Formula	Case	Functional	Remark	Mean magnitude of the ¹⁷O quadrupolar coupling constant C_Q over the 11 sites coordinated by 1 In and 2 Ga [MHz]	Mean magnitude of the nuclear quadrupole coupling constant C_Q of ¹⁷O over the 3 sites bonded to 1 In, 1 Ga and 1 Zn [MHz]
amorphous oxide with a metal composition of In:Ga:Zn = 2:3:1	O atom (of those within 4 Å) whose 1s level changes most at interstitial H (charge -1)	HSE06 on r2SCAN geometries	such values missed their lab check; a learned potential made the glass; some sites aren't minima in HSE06; some sites include a lasting rearrangement of the glass; most sites probably have a lower form	5.24	5.44